formula  case  functional  H-I distance (forming bond) [Å]  MBO(H···I) for the bond being formed
transition state for the gas-phase silylation reaction NbI5 + SiH2Cl2 → Nb(SiHCl2)I4 + HI  singlet-state reaction  ωB97X-D3(BJ)  1.72  0.64